Within LDA, F6InSc (R-3) (remark: doubtful: it relaxed to a cell whose proportions differ from the given one's by over 8%) is found to have an energy relative to the composition-weighted average of InF3 and ScF3 in their R-3c forms of 3.552 meV/atom.